Computed values

compound & system & method & remark & E_ads before reaction (negative = bound) [eV] & ΔE from infinitely separated reactants to infinitely separated products [eV] & reaction energy from separated reactants to separated products at the most favorable site found [eV] & E(adsorbed products before desorption) − E(separated reactants) [eV] & ΔE_des (gaseous product) [eV] \\
\hline
hydroxylated m-HfO2(-111) with 2.3 terminal and 2.3 bridging OH per nm² & reaction O-H* + ZnCl2 → O-ZnCl* + HCl (first ligand exchange), in-plane supercell area of 1.31 nm² & r2SCAN+rVV10 & not checked against measurements & -2.64 & 0.31 & -0.23 & -0.41 & 0.71 \\